First-principles data

Formula  Space group  Method  Result
Sr$_3$LaSi$_8$  No. 115  DFT-r2SCAN  Sr 4d PDOS at E$_F$ (states/eV/Sr atom) 0.16; La 5d PDOS at E$_F$ (states/eV/La atom) 0.25; La 4f PDOS at E$_F$ (states/eV/La atom) 0.12; Si 3p PDOS at E$_F$ (states/eV/Si atom) 0.21
CuZnO(AsO$_4$)  No. 58  DFT-r2SCAN  per-atom electron population of the occupied Cu(3d) states 9.0; occupied Cu 3d band centre relative to the VBM -2.62 eV; per-atom electron population of the occupied Zn(3d) states 9.9; occupied Zn 3d band centre relative to the VBM -4.28 eV; per-atom electron population of the occupied As(4s) states 0.5; occupied As 4s band centre relative to the VBM -9.13 eV
Nb$_5$MoSb$_2$  No. 115  DFT-r2SCAN  optical reflectivity R at 450 nm 56 %; optical reflectivity R at 550 nm 60 %; optical reflectivity R at 633 nm 59 %; optical reflectivity R at 650 nm 59 %
CsCl-type GdZn  -  DFT-r2SCAN  Gd 5d PDOS at E$_F$ (states/eV/Gd atom) 0.86; Gd 4f PDOS at E$_F$ (states/eV/Gd atom) 0.043; Zn 3d PDOS at E$_F$ (states/eV/Zn atom) 0.008
GaPu3S6  Cmc21  DFT-r2SCAN  per-atom electron population of the occupied S(3p) states 4.5; occupied S 3p band centre relative to the VBM -3.14 eV
BaRuPoO$_6$  No. 149  DFT-r2SCAN  m$_e$* 5.20 m₀
Cu$_2$(SeO$_3$)$_2$·H$_2$O  No. 14  DFT-r2SCAN  m$_e$* at 9° from the ab-plane normal 4.8 m₀; electron effective mass m$_e$* at 9° from a 10 m₀; electron m* (∥ b) 17 m₀
MnTi$_5$(PO$_4$)$_6$  No. 1  r2SCAN+U  crystallographic density D$_x$ 3.23 g/cc